Compound; Symmetry; Method; Remark; Formation energy from the elements [eV atom⁻¹]
As2Ga5P2Sb; Imm2, No. 44; AM05; doubtful: it includes the strain energy of another functional's geometry; -0.29